Calculations on a free-standing 2D crystal of bulk Janus 3R-MoSSe (2 layers) with PBE+rVV10L (remark: doubtful) yield a conduction band minimum below the vacuum level of 5.00 eV.
Calculations on a free-standing 2D crystal of Sn2SO with r2SCAN+rVV10 (remark: doubtful) yield a conduction band minimum below the vacuum level of 3.59 eV.